{"formula": "HfZrO4", "sg": "Pc", "case": "Al on Zr's site next to Al on Zr's site, polar orthorhombic phase, Hf and Zr in alternate (001) planes, charge -1, spin 1/2, about C1 symmetry", "xc": "HSE06", "remark": "this charge is never the stable one", "net spin on all the Al atoms [electrons]": -0.01, "net spin on all the Hf atoms [electrons]": -0.01, "net spin on all the O atoms [electrons]": 1.02, "net spin on all the Zr atoms [electrons]": 0.00}
{"formula": "polar orthorhombic (Pca21) Hf0.5Zr0.5O2 with uncompensated vacancies on 1.56% of the O sites", "case": "(111) film at -2% biaxial strain, one quasi-random Hf16Zr16O63 cell, uniform polarization reversal with the polar and spacer layers swapping roles", "xc": "PBEsol", "remark": "not checked against measurements", "switching barrier [meV per formula unit]": 45.5, "energy of the reversed state relative to the start, with the dopants left in place [meV per formula unit]": 10.1, "spontaneous polarization (half the charge switched along c) [μC/cm²]": 58.4}
{"formula": "extra Ag atom in hydrogenated amorphous silicon carbide (SiC:H) with 42% H", "case": "charge state -1, averaged over the lowest-energy site in each cell", "xc": "r²SCAN", "remark": "this method missed its lab check; the glass is a bond-switching model", "distance from Ag to its nearest atom [Å]": 1.90}
{"formula": "CH2CCN* dissociating to CH2CC* + N* on Al/Cu-terminated θ-CuAl2(101)", "xc": "harmonic transition-state theory on RPBE//rev-vdW-DF2", "log10 of the forward rate constant in s⁻¹ (200 °C)": 0.3, "log10 of the forward rate constant in s⁻¹ (300 °C)": 2.4, "log10 of the forward rate constant in s⁻¹ (400 °C)": 3.9}
{"formula": "Co_4 cluster on α-cristobalite SiO2(101) (2.4 OSiMe3/nm², 2.4 OH/nm²)", "xc": "r2SCAN+rVV10", "remark": "this method missed its lab check; reactions weren't searched for, so a lower one may exist", "energy of a form that breaks surface bonds, relative to the lowest intact form [eV]": -2.19}
{"formula": "2×1-reconstructed (100) face of silicon with one hydrogen atom chemisorbed on every dimer atom", "case": "band of the symmetric C-H stretch of CH2 bonded to C and N (3 modes per cell) at the reacting site after the step Si-H* + Hf(NEt2)4 → Si-Hf(NEt2)3* + HNEt2, simulation cell of 1.2 nm²", "xc": "r2SCAN+rVV10", "remark": "the product may have lower forms", "mean length of the stretching bonds [Å]": 1.104, "Cartesian force constant between the bond's two atoms (along the bond) [eV/Å²]": 26.7}
{"formula": "amorphous CaMgSi2O6", "case": "one H2 molecule, at one cell's bottleneck, in a ring of 1 Mg, 4 Si and 5 O atoms, centred 1.88 Å from the nearest atom of the undisturbed glass, closest contact H to Mg 1.98 Å", "xc": "r2SCAN+rVV10", "remark": "a learned potential made the glass; bonds of the glass change; a lower path may be missing", "length of the hop over the barrier [Å]": 4.0, "largest net move of an atom of the glass in the hop over the barrier [Å]": 0.6, "barrier of that single hop from its shallower side (at coarser settings) [eV]": 0.04, "barrier of that single hop from its deeper side (at coarser settings) [eV]": 0.92}
{"formula": "H-phase MoTe2 monolayer supported on a polar α-In2Se3-like Ga2Te3 monolayer", "case": "2×2 on √3×√3 cells, rotated by 30°, the polar layer strained to fit, the polar layer's dipole away from H-MoTe2, which lies on its sixfold side", "xc": "HSE06 on r2SCAN+rVV10 geometries", "remark": "not checked against measurements", "valence band maximum relative to the vacuum above (at K in the supercell's folded zone) [eV]": -5.216, "share of the valence band maximum on layer 1 from the bottom [%]": 1, "share of the valence band maximum on layer 2 from the bottom [%]": 99, "conduction band minimum relative to the vacuum above (at M in the supercell's folded zone) [eV]": -4.768, "share of the conduction band minimum on layer 1 from the bottom [%]": 97, "share of the conduction band minimum on layer 2 from the bottom [%]": 3}
{"formula": "reaction Si2Cl6* → SiCl2SiCl3* + Cl* on Si-terminated NbSi2(10-12) precovered with 7.8 Cl per nm²", "case": "A = 1.53 nm²", "xc": "rev-vdW-DF2", "remark": "this method missed its lab check on clean surfaces' barriers; the surface itself rearranges; counts from the reactant's rearranged layer; only an estimate, as no saddle converged; it binds differently on the clean surface", "energy of the transition state less that on the clean surface, both relative to the gas [eV]": 2.01}
{"formula": "rutile (TiO2)", "case": "substitutional palladium impurity at the titanium site, total spin moment of 0 μB in the 0 charge state and 1 μB in the -1 charge state", "xc": "HISS + one-dimensional multiphonon theory with HSE06 coupling", "remark": "depends on the cell's size; such values missed their lab check badly, and real capture can be far faster", "direct multiphonon capture cross-section at 300 K (electron capture at charge 0) [cm²]": 8e-18}
{"formula": "Ag at the Cu(111)/α-Al2O3(0001) coincidence interface with O-terminated α-Al2O3", "case": "1 solute per 0.72 nm², 13:4 surface unit cell match, twist angle 13.9°, Al2O3 strain -4.2% and -4.2%", "xc": "r²SCAN", "remark": "not checked against measurements; an idealized interface, with no sites tried inside the Al2O3; the host has moments that may be an artifact; the conductor would break within itself first; the fracture surfaces are metastable; the bare oxygen-rich face may have a lower form", "free-surface segregation energy from a substitutional site in bulk Cu (negative if bound) (solute on the Cu fracture surface) [eV]": -1.01}
{"formula": "monoclinic ZrO2", "sg": "P2_1/c", "case": "baddeleyite-type, a < b < c setting, β = 99°, fully relaxed uniaxial tension in the [100] direction", "xc": "r²SCAN", "distance between the Zr-O neighbours that the load stretches most (at 10% tensile strain) [Å]": 2.173, "distance between the Zr-O neighbours that the load stretches most (at 11.2% tensile strain) [Å]": 2.189, "distance between the Zr-O neighbours that the load stretches most (at 11.9% tensile strain) [Å]": 2.198, "distance between the Zr-O neighbours that the load stretches most (at 12.2% tensile strain) [Å]": 2.205}